PtCu3Al6 [No. 156], +2.4% biaxial strain parallel to (0001), zero out-of-plane strain by revTPSS → calculated energy band gap 0.0 eV
TiSiGe [No. 38], +1.5% isotropic strain within the (010) plane by r2SCAN+SOC → calculated energy band gap 0.0 eV
TiZrN2 [No. 187] by HSE06 → calculated energy band gap 0.0 eV
Sc4ZrHg [No. 123] by HSE06 → calculated energy band gap 0.0 eV